Calculated properties

- C12H22N2O2S2 (#2): r2SCAN+rVV10 shifted to the HSE06 gap long-wavelength index of refraction 1.69, high-frequency dielectric constant 2.86, refractive index n (λ = 589 nm) 1.71, birefringence in the long-wavelength limit 0.119, Δn(589 nm) 0.131, constringence 46
- GeLiO5Ta (#15): r2SCAN shifted to the HSE06 gap long-wavelength index of refraction 1.87, high-frequency dielectric constant 3.48, refractive index n (λ = 589 nm) 1.90, birefringence in the long-wavelength limit 0.084, Δn(589 nm) 0.094, constringence 36
- AgAsBaS4 (#82): r2SCAN+rVV10 shifted to the HSE06 gap long-wavelength index of refraction 2.26, high-frequency dielectric constant 5.12, refractive index n (λ = 589 nm) 2.45, birefringence in the long-wavelength limit 0.237, Δn(589 nm) 0.265, E_onset (direct absorption, α = 1/μm) 2.65 eV
- Co3Cu2Mn3O16 (#8): r2SCAN+U shifted to the HSE06 gap long-wavelength index of refraction 3.34, high-frequency dielectric constant 11.2, refractive index n (λ = 589 nm) 3.38, birefringence in the long-wavelength limit 0.363, Δn(589 nm) 0.026, E_onset (direct absorption, α = 1/μm) 1.45 eV
- Ba2DyNpO6 (#12): r2SCAN shifted to the HSE06 gap long-wavelength index of refraction 1.97, high-frequency dielectric constant 3.88, refractive index n (λ = 589 nm) 2.01, birefringence in the long-wavelength limit 0.016, Δn(589 nm) 0.018, constringence 38
- BaN (#12): r2SCAN+rVV10 shifted to the HSE06 gap long-wavelength index of refraction 2.84, high-frequency dielectric constant 8.09, refractive index n (λ = 589 nm) 3.16, birefringence in the long-wavelength limit 0.282, Δn(589 nm) 0.597, E_onset (direct absorption, α = 1/μm) 1.32 eV
- C16H15NO3 (#2): r2SCAN+rVV10 shifted to the HSE06 gap long-wavelength index of refraction 1.80, high-frequency dielectric constant 3.24, refractive index n (λ = 589 nm) 1.88, birefringence in the long-wavelength limit 0.406, Δn(589 nm) 0.539, constringence 10
- BiMoO8PRb2 (#73): r2SCAN shifted to the HSE06 gap with spin–orbit coupling long-wavelength index of refraction 1.84, high-frequency dielectric constant 3.37, refractive index n (λ = 589 nm) 1.88, birefringence in the long-wavelength limit 0.030, Δn(589 nm) 0.031, constringence 27
- PbS3Sr2 (#71): r2SCAN shifted to the HSE06 gap with spin–orbit coupling long-wavelength index of refraction 2.56, high-frequency dielectric constant 6.55, refractive index n (λ = 589 nm) 2.97, birefringence in the long-wavelength limit 0.288, Δn(589 nm) 0.850, E_onset (direct absorption, α = 1/μm) 2.33 eV
- La2Hf2O5Te2 (I4/mmm): r2SCAN+rVV10 shifted to the HSE06 gap long-wavelength index of refraction 2.48, high-frequency dielectric constant 6.16, refractive index n (λ = 589 nm) 2.75, birefringence in the long-wavelength limit 0.054, Δn(589 nm) 0.191, E_onset (direct absorption, α = 1/μm) 2.20 eV
- Ba2Sr2Bi2S (I4/mmm): r2SCAN+rVV10 shifted to the HSE06 gap long-wavelength index of refraction 2.98, high-frequency dielectric constant 8.86, refractive index n (λ = 589 nm) 3.62, birefringence in the long-wavelength limit 0.169, Δn(589 nm) 0.057, E_onset (direct absorption, α = 1/μm) 1.19 eV
- KZnInCl4 (P21/m): r2SCAN+rVV10 shifted to the HSE06 gap long-wavelength index of refraction 1.84, high-frequency dielectric constant 3.40, refractive index n (λ = 589 nm) 1.90, birefringence in the long-wavelength limit 0.051, Δn(589 nm) 0.058, constringence 23